Task: estimate the HISS+SOC result for a (010) slab of KLi2Sb (film thickness ~14 Å, plane indexed on the ordered lattice, In replacing the outermost Li atoms).
Answer: ionization energy 4.35 eV

Q: What does HSE06 give for the In3Ga2As5(100) surface (#5) (18.7 Å thick film)?
A: The ionization energy is 4.66 eV.

Task: estimate the HSE06 result for the LaHS2(100) surface (#11) (15.6 Å thick film).
Answer: ionization energy 6.27 eV

Q: What does r²SCAN give for the Ba2GeO2Te2(010) surface (#11) (15.9 Å thick film)?
A: The ionization energy is 5.07 eV.